Calculated properties

transition-state theory on r²SCAN+rVV10 (no better than guessing on published processes) gives the initial uptake of tetrakis(ethylmethylamido)hafnium with no inhibitor on bare Cu(111) surface versus a methylated amorphous SiO2 surface used to model SiOCH, with 2.8 Si-CH3 and 1.4 OH per nm² (precursor at 10 Pa) (remark: this method missed its lab check on sticking probabilities; first steps on ideal surfaces, not a film's selectivity; one patch of a glass that a learned potential made; the slab may have a lower form; this approach missed its lab check on selectivity; uptake on Cu(111) may be too high; uptake on SiOCH may be too high) a log10[uptake rate on Cu(111) / uptake rate on SiOCH] at 150 °C of 0.0, a log10[uptake rate on Cu(111) / uptake rate on SiOCH] at 250 °C of 0.0 and a log10[uptake rate on Cu(111) / uptake rate on SiOCH] at 350 °C of 0.0.